Calculated properties

formula, symmetry, system, theory, result
Ag2CuIn, I-4m2, in the Ag2CuAl lattice, DFT-PBEsol, average nearest-neighbor distance ⟨dNN⟩ 2.727 Å; mean distance between the indium site and the 12 closest atoms 2.760 Å
Hg4TeSeS2, Cm, in the Cd4TeSeS2 lattice, DFT-r2SCAN, average nearest-neighbor distance ⟨dNN⟩ 2.598 Å; mean distance between the mercury site and the 4 closest atoms 2.660 Å
PbS, Fm-3m, in the PbSe lattice, rev-vdW-DF2, average nearest-neighbor distance ⟨dNN⟩ 3.083 Å; mean distance between the sulfur site and the 6 closest atoms 3.083 Å
Li2NbSbO6, R3, in the Li2NbBiO6 lattice, DFT-PBEsol, average nearest-neighbor distance ⟨dNN⟩ 2.004 Å; mean distance between the antimony site and the 6 closest atoms 2.021 Å